Calculations on a two-layer ZrSSe on SnSe₂ heterostructure in the AbC AcB stacking, with Se-Zr-S sequence from the bottom in the top layer (stacking sequence read from the bottom up, capital letters denote anions, lattice-matched by strain) with optB86b-vdW (remark: not checked against measurements; sensitive to the choice of valence shells) yield an interlayer spacing d (between the facing atomic planes) of 3.098 Å.